1. MoNb4Ta3 in P4/mmm, No. 123: DFT-r2SCAN states at the Fermi level per eV per atom of its element (Ta 5d) 1.08, states at the Fermi level per eV per atom of its element (Nb 4d) 1.01, states at the Fermi level per eV per atom of its element (Mo 4d) 0.78
2. Al6Mn6Y in Imm2, No. 44: DFT-r2SCAN states at the Fermi level per eV per atom of its element (Y 4d) 0.51, states at the Fermi level per eV per atom of its element (Mn 3d) 0.62, states at the Fermi level per eV per atom of its element (Al 3p) 0.23